1. NaCl-type InP: DFT (PBE) density of states within about 0.2 eV of the Fermi level 0.553 states/eV per atom, Drude plasma energy (mean over directions) 6.400 eV, resistivity times mean free path, ρλ (mean over directions) 10.01 10⁻¹⁶ Ω m²
2. Pt₃Cu [Pmmm, #47]: LAK density of states within about 0.2 eV of the Fermi level 1.264 states/eV per atom
3. ordered CrP₀.₅As₀.₅ [Pmn2₁, #31], +2% axial strain in the [010] direction: DFT (PBE) (remark: doubtful) density of states within about 0.2 eV of the Fermi level 0.927 states/eV per atom, energy relative to the unstrained cell 2.320 meV/atom
4. rock-salt AgF [Fm-3m], +0.5% biaxial strain in the (110) plane: DFT (r2SCAN) (remark: doubtful) density of states within about 0.2 eV of the Fermi level 0.094 states/eV per atom
5. Ru2MoGe2Si4 [Cm]: LDA (VWN) density of states within about 0.2 eV of the Fermi level 0.366 states/eV per atom
6. NaInO2 [P4mm]: DFT (PBEsol) (remark: doubtful) density of states within about 0.2 eV of the Fermi level 0.135 states/eV per atom
7. NbAs₂ [I4/mmm, #139]: DFT (LDA) density of states within about 0.2 eV of the Fermi level 0.499 states/eV per atom, mean Fermi velocity 7.904 10⁵ m/s
8. GdCuSn [P6₃mc, #186], -1% axial strain in the [11̄00] direction: DFT (PBE) (remark: doubtful) density of states within about 0.2 eV of the Fermi level 0.177 states/eV per atom, spin polarisation near the Fermi level 19.89 %